| crystal | system | method | remark | Gibbs energy barrier at 25 °C (largest rise from the reactants or any minimum reached first) [kJ/mol] | log10 of the Eyring rate per bond in s⁻¹ (25 °C, 1 mol/L of etchant) |
|---|---|---|---|---|---|
| peracetic acid (PAA) oxidation of the Si–Si bond of the Si model cluster SiH2(OH)–SiH(SiH3)2 in aqueous solution | 3 further explicit waters, etchant at 1 mol/L, multistep oxidation | r2SCAN-D4/SMD//B3LYP-D4 | this method missed its lab check | 57.0 | 2.8 |
| Si-N bond-breaking step in wet etching of hydrogen-rich nitride or polysilazane by aqueous HF2⁻ (cluster model SiH3-NHSiH3) | 3 further explicit waters, etchant at 1 mol/L, associative path | DLPNO-CCSD(T)/CBS//B3LYP-D4 plus ωB97M-V/SMD solvation | this method missed its lab check; ωB97M-V's Si-N barriers are far below those from measured etch rates | 50.0 | 4.0 |